monoclinic HfO2 (P21/c), N on O's site next to Ta on Hf's site, in its lowest form at each charge by DD-r2SCAN (remark: the pair may not be bound; the supercell may bias an open shell's anisotropy; not checked against measurements) -> slope of the formation energy with tensile biaxial strain in the (001) plane (charge +3, Fermi level at the valence band top) 46 meV/%, slope of the formation energy with tensile strain under uniaxial stress along [100] (charge +3, Fermi level at the valence band top) 63 meV/%
ordered Hf0.5Zr0.5O2 (No. 7), complex formed by W on the Hf site and Si on the Hf site (WHf–SiHf), ordered alloy, lowest-energy configuration for each charge state by HSE06 (remark: the supercell may bias an open shell's anisotropy; not checked against measurements) -> slope of the formation energy with tensile biaxial strain in the (001) plane (charge 0) -74 meV/%, slope of the formation energy with tensile strain under uniaxial stress along [100] (charge 0) -68 meV/%